Simulation summary

| compound | case | theory | remark | result |
|---|---|---|---|---|
| bare Pt(111) | reaction C4H9S* → C4H9* + S* at a full inhibitor layer of butanethiol (bound by BuSH → C4H9S* + ½ H2; 5.4 per nm²), 1.67 nm² cell | rev-vdW-DF2//r²SCAN+rVV10 | r2SCAN+rVV10 missed its lab check on layers' densities and losses; the reference surface relaxed to a lower form | activation barrier 0.71 eV |
| AlN(0001) surface (3/4 ML NH2 + 1/4 ML NH3 atop Al) bearing N-MoOF3* formed from N-H* and MoOF4 with release of HF | reaction MoOF3* + H2 → MoHOF2* + HF, 1.00 nm² of surface per supercell | rev-vdW-DF2//r²SCAN+rVV10 | not checked against measurements; the polar slab has an unscreened field; the precursor's own reaction is doubtful; the reference surface relaxed to a lower form | activation barrier (from the adsorbed state) 1.36 eV; transition-state energy (relative to the separated reactants) 1.31 eV; reaction energy (from the separated reactants to the adsorbed products) 1.04 eV; reaction energy (from the separated reactants to the separated products) 1.52 eV; desorption energy of the gaseous product 0.48 eV |
| amorphous HfO2 with 6.7 OH per nm² | reaction C2H5S2* + H* → ethanedithiol at a full inhibitor layer of 1,2-ethanedithiol (bound by ethanedithiol + OH* → C2H5S2* + H2O; 3.3 per nm²), 1.19 nm² cell | HSE06-D3(BJ)//r²SCAN+rVV10 | r2SCAN+rVV10 missed its lab check on layers' densities and losses; one patch of a glass that a learned potential made | activation barrier 0.94 eV; reaction energy (to the adsorbed products) 0.72 eV; reaction energy (to the separated products) 2.08 eV; desorption energy of the gaseous product 1.36 eV |
| H-terminated Si(110) (one H per top-layer Si atom) | reaction Si-H* + RuO4 → Si-(RuO4·H)*, 1.25 nm² of surface per supercell | HSE06-D3(BJ)//r²SCAN+rVV10 | r2SCAN+rVV10 missed its lab check on barriers; a lower path may exist; a lower, reacted state exists; an electron probably moves on adsorption | activation barrier (from the adsorbed state) 0.14 eV |